Simulation summary

Compound; System; Theory; Remark; Result
bare (010) β-Ga₂O₃; "surface Ga atom (bonded to 4 O; 0.7 Å below the adsorbate-free surface's top heavy atom) beside reacted H2 (split into H (on Ga) and H (on O)), surface concentration Γ = 0.73 nm⁻²"; r2SCAN ΔSCF on r2SCAN+rVV10 geometries; "its lab check passed, but had no case like this; the surface is metastable, as it has a lower form; other products may be lower"; "XPS chemical shift of Ga 2p3/2 from the substrate component 0.94 eV; initial-state contribution to the substrate-referenced gallium 2p3/2 binding-energy shift 0.94 eV; final-state (screening) contribution to the Ga 2p3/2 binding energy shift from the substrate line 0.00 eV"
clean GaN(10-10); "surface Ga atom (bonded to 3 N, and to C of the adsorbate; 0.1 Å above the adsorbate-free surface's top heavy atom; one of 2 alike) beside reacted AlEt3 (split into C2H5Al (on Ga and N) and 2 × C2H5 (on Ga)), surface concentration Γ = 1.01 nm⁻²"; HSE06 ΔSCF on r2SCAN+rVV10 geometries; "its lab check passed, but had no case like this; other products may be lower"; XPS chemical shift of Ga 2p3/2 from the substrate component -0.02 eV